Calculated properties

- hydroxylated α-Al2O3(0001) slab carrying 15.3 bridging OH groups per square nanometer of surface, C atom (bonded to 3 H and In; one of 3 alike) of intact adsorbed InMe3, at a coverage of 0.73/nm²: r2SCAN ΔSCF on r2SCAN+rVV10 geometries (remark: its lab check passed, but had no case like this) C 1s BE (vs. E_vac of the adsorbate-free surface, one-point calibration to experiment) 287.93 eV
- clean (110) surface of tungsten, C atom (in C2H5; bonded to 3 H and C, and to W of the surface) of reacted ZnEt2 (split into C2H5Zn (on W) and C2H5 (on W)), at a coverage of 0.88/nm²: PBEsol ΔSCF on r2SCAN+rVV10 geometries (remark: its lab check passed, but had no case like this; other products may be lower) binding energy Eb of the carbon 1s level with respect to the Fermi energy after calibration to one experimental line 284.97 eV